VCo3Pd2 [P-62m] was studied in r²SCAN, where its energy of formation equals 0.00 eV/atom.

monoclinic Cu2AgIn3 intermetallic [Cm] was studied in r²SCAN, where its volume equals 19.1 Å³/atom.